Compound; Space group; Functional; Remark; Result
fcc Pd(100)/tetragonal Ba4As2O(001) interface; -; r2SCAN+rVV10 with HSE06 band edges; this method failed a lab check: a barrier's change between two metals on one substrate; "electron barrier 0.255 eV; hole barrier 0.878 eV"
Pm-3m YPt3(111) on Pm-3m ScPt3(111); -; r2SCAN+rVV10; -; "work of separation 4.29 J/m²; shortest distance across 2.80 Å; contact potential -0.644 eV"
tetragonal AlInP2(001) [zincblende (100)]/tetragonal BaMoO4(001) interface; -; r2SCAN+rVV10; -; "work of separation 0.801 J/m²; shortest distance across 2.37 Å; interface dipole 1.11 eV"
(210)-oriented cubic BaTaO3 surface; Pm-3m, no. 221; r²SCAN; -; surface energy 1.32 J/m2